Computed values

According to r2SCAN, F at the (11-22)[1-100] symmetric tilt grain boundary of hcp Ru (best interstitial site found, one segregated atom per 0.95 nm² of boundary plane) (remark: this method missed its lab check) has a ΔE_seg (bulk Ru substitutional reference, negative = exothermic segregation) of 0.10 eV.